DFT results

Task: estimate the HISS result for the point defect Hᵢ in molybdenite (MoS₂) (#194) (net spin 1 μB at charge 0 and 0 μB at charge -1) (remark: one charge would lose its carrier to a band; such values missed their lab check).
Answer: E(q = 0, R_eq of q = -1) − E(q = 0, R_eq of q = 0) 0.10 eV, Huang–Rhys factor in charge state 0, starting from the geometry of charge state -1 5.1, ħΩ (charge 0, 0/-1 configuration coordinate) 20 meV, E(q = -1, R_eq of q = 0) − E(q = -1, R_eq of q = -1) 0.15 eV, Huang–Rhys factor in charge state -1, starting from the geometry of charge state 0 5.8 and ħΩ (charge -1, 0/-1 configuration coordinate) 27 meV

Q: What does HSE06-D3(BJ)//r2SCAN+rVV10 give for the ligand transfer F* + SOCl2 → Cl* + SOFCl, which hands Cl to a top Al atom (originally bonded to 4 F and 2 O) on amorphous AlOF (1.39 nm² cell) (remark: r2SCAN+rVV10 missed its lab check on barriers; a higher saddle may lie on the way; a lower path may exist; one site of one small amorphous model; the barrier may be largely the molecule's release from another site; the starting site has a lower form)?
A: The reaction barrier with respect to the adsorbed reactant is 1.61 eV, the E_TS − E_separated reactants is 0.60 eV and the reverse barrier from the adsorbed products is 0.04 eV.